First-principles data

GGA-PBEsol predicts that La2YAlO6 [Fm-3m] has a theoretical minimum direct energy gap of 2.875 eV. PBE0@PBE gives alpha-B [R-3m] (+1.5% uniaxial strain along [1-100]) a theoretical VBM–CBM gap of 2.63 eV. Experimentally, unstrained B (phase not stated) has a band gap of 1.44 eV (thermal gap from intrinsic conduction, resistance versus temperature). PET-OMat-S (machine-learned potential) predicts that Ti2CrN3 [C2/m] has a formation enthalpy of -1.32 eV atom⁻¹. revTPSS predicts that IrCuAl6 [P-6m2] (pressure: 5 GPa) has an electronic DOS in a window of about ±0.2 eV centered on the Fermi energy of 0.316 states/eV per atom.